Computed values

[HSE06 at r2SCAN's lattice] beta-Si3N4 (P63/m), interstitial Si, charge -3, C3h symmetry: interatomic distance d_Si–Si from the defect Si, averaged over 3 adjacent Si atoms = 2.344 angstrom